DFT results

| formula | symmetry | functional | result |
|---|---|---|---|
| Sc5NiCu4 | P4/mmm | DFT (r2SCAN) | electronic density of states at the Fermi level N(EF) 0.62 per eV per atom |
| monoclinic Ca-Au-In compound CaAuIn3 | P21/m | DFT (r2SCAN) | mean atomic volume 25.3 A^3/atom |
| orthorhombic NiScPa2S5 (nickel scandium protactinium sulfide) | Cmc21 | hybrid DFT (HSE06) | calculated E_gap 0.00 eV |
| orthorhombic Sr-Ag-In compound Sr3Ag2In3 | Cmcm | DFT (r2SCAN) | plasma energy ħω_p 2.89 eV; √⟨v_F²⟩ 3.82 ×10⁵ m/s; bulk resistivity × electron mean free path 25.2 ×10⁻¹⁶ Ω m²; smallest principal plasma frequency 2.14 eV; max. plasma freq. 3.43 eV; electrical resistivity times electron mean free path (ρ·λ) for transport along the best axis 19.2 ×10⁻¹⁶ Ω m² |
| orthorhombic CsBaVF6 (cesium barium vanadium fluoride) | Imma | r2SCAN+U shifted to the HSE06 gap | direct absorption onset at α = 1 μm⁻¹ 6.29 eV; calculated optical absorption onset relative to Eg 2.46 eV; direct absorption onset at α = 10 μm⁻¹ 7.44 eV; direct absorption coefficient at 589 nm 0.00 per μm; maximum theoretical PV efficiency for a 0.5-micrometer-thick absorber (direct absorption only) 0.0 % |
| tetragonal Mn-Ni-Pt compound Mn6NiPt | P4/mmm | DFT (r2SCAN) | interband contribution to ε2 at 3 eV 20; interband contribution to ε2 at 5 eV 7.9 |
| orthorhombic Cr-Fe compound Cr3Fe | Cmmm | DFT (r2SCAN) | reflectance trough wavelength 460 nm; reflectance at the dip minimum 50 % |
| tetragonal AmCm(PO4)2 | I-4m2 | DFT (r2SCAN) | magnitude of the Am spin magnetic moment with spin-orbit coupling 5.31 Bohr magnetons; magnitude of the Cm spin magnetic moment with spin-orbit coupling 6.31 Bohr magnetons; total spin magnetic moment with spin-orbit coupling 1.00 μB per formula unit |
| rhombohedral SrZrSb2 (strontium zirconium antimonide) | R3m | r2SCAN+rVV10 | electronic density of states at the Fermi level N(EF) 0.24 per eV per atom |
| Ni3BAs | C2/m | DFT (r2SCAN) | unscreened Drude ħω_p 3.53 eV; minimum unscreened plasma energy over polarizations 3.10 eV; lowest plasmon excitation energy 20.52 eV; plasmonic FOM (−Re ε/Im ε) at 633 nm 0.08; fraction of incident sunlight absorbed by an opaque specimen 41 %; fraction of daylight transmitted by a 10-nm-thick film 24 % |
| La4Pd12Zn | Im-3m | DFT (r2SCAN) | mean atomic volume 18.6 A^3/atom |
| MgAgInSn | Cm | DFT (r2SCAN) | energy width ΔE of the hyperbolic window 0.00 eV; average interband dielectric loss factor ε″ over the 800–2500 nm band 45 |
| orthorhombic ordered ScSb0.75P0.25 | Cmmm | DFT (r2SCAN) | R(450 nm) 46 %; R(550 nm) 39 %; R(633 nm) 41 %; R(650 nm) 41 % |
| cubic Ca-Mg-Al compound CaMgAl4 | F-43m | DFT (r2SCAN) | nearest-neighbour spacing d(Al–Al) 2.76 Å; Ca–Al nearest-neighbor distance 3.24 Å; Mg–Al nearest-neighbor distance 3.24 Å |
| monoclinic RbGdS2O8 | P2/c | DFT (r2SCAN) | magnetisation μ0M 0.46 T |
| trigonal CaTiWO6 (calcium titanium tungsten oxide) | P-31c | r2SCAN shifted to the HSE06 gap | static refractive index n(0) 2.11; ε∞ 4.47; refractive index at a wavelength of 589 nm 2.18; optical birefringence (λ → ∞) 0.162; Δn(589 nm) 0.183; Abbe no. 24 |
| Au2In | I4/mmm | DFT (r2SCAN) | B0 98 GPa |
| cubic ScGaF6 (scandium gallium fluoride) | Fm-3m | DFT (r2SCAN) | calculated E_gap 7.50 eV |
| orthorhombic K2SnF4 (potassium tin fluoride) | Fdd2 | r2SCAN shifted to the HSE06 gap | direct absorption onset at α = 1 μm⁻¹ 4.89 eV; calculated optical absorption onset relative to Eg 0.48 eV; direct absorption onset at α = 10 μm⁻¹ 5.02 eV; direct absorption coefficient at 589 nm 0.00 per μm; maximum theoretical PV efficiency for a 0.5-micrometer-thick absorber (direct absorption only) 0.0 % |
| TlGa2I3 | I4/mmm | r2SCAN+rVV10 | in-plane (ab) electron effective mass 0.34 m_0; c-axis electron effective mass 0.38 m_0 |
| rhombohedral LaOF | R-3m | DFT (r2SCAN) | mean atoms-in-molecules (AIM) charge on La 2.21 e; mean atoms-in-molecules (AIM) charge on O -1.37 e; mean atoms-in-molecules (AIM) charge on F -0.84 e |
| orthorhombic Ga2GeO4F2 | Pnma | DFT (r2SCAN) | hull distance 0.0 meV per atom; cohesive energy per atom 4.80 eV/atom; density ρ 5.30 g/cm³ |
| tetragonal Rb2SbBr5 | I4mm | r2SCAN+rVV10 | absolute value of the nuclear quadrupole coupling constant of antimony 222 MHz; highest pure quadrupole resonance frequency of antimony 66.5 MHz |
| tetragonal Hf-Pt-Ag compound HfPt2Ag | I4/mmm | DFT (r2SCAN) | C_abs/V of a small sphere in water (400–700 nm) 11 μm²/μm³; C_abs/V of a small sphere in water (700–1350 nm) 4.6 μm²/μm³ |